Computed values

CoBe₃O (201) (space group P4̄m2, tetragonal), NM calculation
functional: DFT-PBEsol
remark: perhaps lowered by a distortion
surface energy: 2.30 J/m²

NiPd₂ (001) (space group I4/mmm, tetragonal)
functional: DFT (r2SCAN)
surface energy: 1.64 J/m²

Co₂(CN₂)N (101) (space group P4̄m2, tetragonal)
functional: DFT (r2SCAN)
surface energy: 0.92 J/m²

Be₂Sc₃O₂N₃ (100) (space group Cmc2₁, orthorhombic)
functional: DFT (r2SCAN)
surface energy: 1.01 J/m²

CdZnB₂As₄ (114) (space group I4̄2m, tetragonal)
functional: r²SCAN+rVV10
surface energy: 0.87 J/m²

Cs₂SrCdI₆ (022̄1) (space group P3̄m1, trigonal)
functional: r²SCAN+rVV10
surface energy: 0.19 J/m²

MgVMo₃N₆ (112̄4) (space group P6̄c2, hexagonal)
functional: DFT (r2SCAN)
surface energy: 2.34 J/m²

Sc₃GeSe₂ (001) (space group Immm, orthorhombic)
functional: DFT (r2SCAN)
surface energy: 0.87 J/m²

TiW7 (space group Im-3m), (110) surface
functional: DFT (r2SCAN)
surface energy: 3.37 J/m²

Ni₄RhIn (101̄0) (space group P3m1, trigonal)
functional: DFT (r2SCAN)
surface energy: 1.68 J/m²

CoNiB (211) (space group Ima2, orthorhombic)
functional: DFT (r2SCAN)
surface energy: 2.57 J/m²

Na₇TaO₆ (011̄2) (space group R3, rhombohedral)
functional: DFT (r2SCAN)
remark: perhaps lowered by a distortion
surface energy: 0.72 J/m²